[r²SCAN] PbAgF8 (P-1): calculated density = 5.33 g/cm3, E_compound − E_competing phases = 48 meV/atom, atomization energy per atom = 2.72 eV/atom
[r²SCAN] ZrLiSb (P4/nmm): calculated density = 5.02 g/cm3, atomization energy per atom = 3.84 eV/atom, total density of states (TDOS) at EF = 0.66 per eV per atom
[r²SCAN] Mn4TmGe2 (P4_2/mnm): calculated density = 7.63 g/cm3, total density of states (TDOS) at EF = 0.487 per eV per atom
[r2SCAN+rVV10] TaBS4 (I222): calculated density = 3.79 g/cm3, E_compound − E_competing phases = 189 meV/atom, atomization energy per atom = 5.13 eV/atom
[GGA-PBE] Pb3CaN (Pm-3m): calculated density = 8.33 g/cm3, E_compound − E_competing phases = 613 meV/atom, atomization energy per atom = 2.87 eV/atom, total density of states (TDOS) at EF = 0.60 per eV per atom
[GGA-PBE] WSi (I4_1/amd): calculated density = 11.04 g/cm3, E_compound − E_competing phases = 476 meV/atom, atomization energy per atom = 6.25 eV/atom, total density of states (TDOS) at EF = 0.61 per eV per atom
[r²SCAN] CdTlF3 fluoroperovskite (Pm-3m): calculated density = 7.24 g/cm3, E_compound − E_competing phases = 8 meV/atom, atomization energy per atom = 3.41 eV/atom [observed: density 7.309 g/cm³ (perovskite (cubic), 298 K, X-ray)]
[r2SCAN+U] NiBaO2 (Pmmm): calculated density = 6.15 g/cm3
[r²SCAN] Cs2Ni(CN)3 (I-4): calculated density = 2.52 g/cm3, E_compound − E_competing phases = 47 meV/atom, atomization energy per atom = 5.08 eV/atom
[GGA-PBE] Zn3Sm (R-3m): calculated density = 7.61 g/cm3, E_compound − E_competing phases = 39 meV/atom, total density of states (TDOS) at EF = 0.63 per eV per atom
[r2SCAN+rVV10] 1T-ZrSe2: calculated density = 5.38 g/cm3, E_compound − E_competing phases = -127 meV/atom, atomization energy per atom = 5.36 eV/atom [observed: density 5.48 g/cm³ (hexagonal), cohesive energy 5.09 eV per atom (heats of formation)]
[r²SCAN] Na2CaS2 (Pbcn): calculated density = 1.97 g/cm3, E_compound − E_competing phases = 141 meV/atom, atomization energy per atom = 3.64 eV/atom